## B4 zinc oxide, N substitutional on O complexed with a F substitutional on O, charge +1, spin 1/2, about Cs symmetry, nucleus: O with 4 Zn at 1.93 to 1.98 Å, 3.21 Å from the atom with the most spin, mean of 2 alike
r2SCAN on HSE06 geometries results
electric quadrupole interaction constant eQV_zz/h of O-17: -0.55 MHz
net spin within the atom's Voronoi cell: 0.011 electrons